DFT results

compound	space group	case	measured	method	remark	result
gaseous NiPr2	-	name: diisopropylaminyl radical	-	r2SCAN-D4//ωB97X-D3(BJ)	not checked against measurements	adiabatic ionization energy (the cation is rearranged) 4.74 eV
Mo(110) with 0.5 ML O in threefold hollows, (2×1)	-	one impact of a neutral 15 eV Ar atom, normal incidence, aimed 0.1 Å from the highest Mo atom, on a line passing 1.77 Å from O 1.1 Å above the top and 1.78 Å from O 1.1 Å above the top, slab at 0 K, depth measured below the host's highest atom, negative above it	-	r2SCAN molecular dynamics	one trajectory, not a mean	kinetic energy of the slab (at 1.3 fs) 0.00 eV; kinetic energy of the slab (at 8.9 fs) 0.00 eV; kinetic energy of the slab (at 16.6 fs) 0.01 eV; kinetic energy of the slab (at 24.7 fs) 0.25 eV; kinetic energy of the slab (at 36.3 fs) 2.86 eV; kinetic energy of the slab (at 51.4 fs) 6.33 eV
HfSiO4	I41/amd	interstitial Au	-	DD-RSH-CAM	a lower state may be missing; spin-orbit coupling matters here, and is left out; the carriers may be the host's own; less sure for a partly filled d or f shell; this method missed its lab check	transition level above valence band (+3/+2) 2.01 eV; transition level below conduction band (+3/+2) 6.88 eV; transition level above valence band (+2/+1) 2.68 eV; transition level below conduction band (+2/+1) 6.22 eV; transition level above valence band (+1/-1) 5.72 eV; transition level below conduction band (+1/-1) 3.17 eV
magnesia	-	N substituting for O adjacent to N substituting for O (N_O–N_O), charge +3, C2v symmetry, local vibrational mode: the 2nd highest of 2, an asymmetric Mg-N-Mg stretch	-	HSE06 at r2SCAN's lattice	its lab check passed, but had no case like this	harmonic wavenumber 768 cm-1
amorphous In-Zn-O with In:Zn = 1:3	-	O atom (bonded to 1 In and 3 Zn; 3.38 Å from the defect) at an O vacancy holding one H (charge +1; as H on metal; the missing O was bonded to 1 In and 3 Zn; nearest metals Zn at 1.8 Å, Zn at 2.0 Å, In at 2.4 Å, Zn at 2.5 Å and Zn at 3.0 Å)	-	LAK on r2SCAN geometries	such values missed their lab check; a learned potential made the glass	quadrupole coupling C_Q of ¹⁷O -3.29 MHz
cubic rocksalt (B1) AlN with strontium and titanium substituting 8.33% and 8.33% of the cations, respectively	-	cell and ions relaxed to zero stress, single Al40Sr4Ti4N48 SQS cell	-	DFT (LDA)	the same calculation in r2SCAN+rVV10 missed its lab check	energy relative to the wurtzite phase 269.8 meV per formula unit
unsupported 6-cation-layer slab model of the rutile (P42/mnm) TiO2 (110) surface	-	bare 2×1 supercell of 38 Å² with 1 Al substituting for Ti and 1 interstitial H, dopants at mid-film	-	one-shot HSE06 on r2SCAN+rVV10 orbitals and geometries	not checked against measurements	solution energy (taking up corundum and H2O and giving off rutile TiO2) 0.204 eV per Al
ruthenium(IV) oxide(101) surface	P42/mnm	tetragonal rutile structure, 15.3 Å slab cleaved where the atomic layers lie 0.99 Å apart, both surfaces ending in O atoms, optimized (1×1) geometry	RuO2 (P42/mnm): work function 5 eV (approximate, electrode)	DFT-r2SCAN	-	work function 5.31 eV
single Cu adatom at an A-type step on Cu(111) with Sn in every other edge site	-	-	-	transition-state theory on PBEsol with r2SCAN+rVV10's prefactor	the same calculation in r2SCAN+rVV10 missed its lab check on barriers; the adatom is metastable, as it's lower once it enters or rearranges the surface; the added element's arrangement is assumed; the prefactor is assumed, and may be tenfold off	rate per path of descending the step by exchange (25 °C) 2.3e+09 s⁻¹; rate per path of descending the step by exchange (100 °C) 1e+10 s⁻¹; rate per path of descending the step by exchange (250 °C) 5.2e+10 s⁻¹; rate per path of descending the step by exchange (400 °C) 1.3e+11 s⁻¹
amorphous In-Ga-Zn oxide (In:Ga:Zn = 1:2:1)	-	Ga atom (bonded to 5 O at 1.86 to 1.98 Å), defect-free, quenched sample 8	-	DFT-r2SCAN	such values missed their lab check; a learned potential made the glass	quadrupole coupling C_Q of ⁷¹Ga 11.7 MHz; field-gradient asymmetry η 0.40
the reaction Ir(MeCp)(chd)* → Ir(cyclo[C(CH2)CHCHCHCH])(chd)* + H* on Ir(211) precovered with 1.6 (MeCp) per nm²	-	1.82 nm² cell, chd: 1,3-cyclohexadiene	-	r2SCAN+rVV10//rev-vdW-DF2	the same calculation in rev-vdW-DF2 missed its lab check on clean surfaces' barriers	energy of the transition state relative to the gas-phase reactant -2.78 eV; energy of the transition state less that on the clean surface, both relative to the gas 1.36 eV
tantalum monocarbide	Fm-3m	isolated 1.12 nm thick (100) slab, 5-monolayer film, J ∥ [001], 300 K	-	PBEsol on rescaled r2SCAN geometries	not checked against measurements	ballistic conductance per width 13.9 G₀/nm; ballistic conductance per cross-sectional area 0.967 ×10¹⁵ S/m²; ratio to the bulk's ballistic conductance per area 1.02; ratio to the bulk's conductivity (at the same constant relaxation time) 0.824